Task: estimate the HSE06 hybrid DFT result for a (110) slab of intermetallic Co4PtNi (#25) (6.2 Å film) (remark: doubtful: it includes the strain energy of another functional's geometry).
Answer: specific surface energy 1.58 J/m^2